Simulation summary

DFT-PBEsol gives L12 Co₃Pt (under 10 GPa pressure) a magnetic moment of 1.35 Bohr magnetons per atom.
LDA (VWN) predicts that CuNi in P-6m2 (under 7.5 GPa pressure) (remark: doubtful) has a magnetic moment of 0.00 Bohr magnetons per atom.